[r²SCAN+rVV10] single Co adatom on Cu(100) with 0.25 ML Sn substituted into the top layer (remark: the adatom is metastable, as it's lower once it enters or rearranges the surface; the added element's arrangement is assumed): energy change on exchange with a top-layer atom = -0.231 eV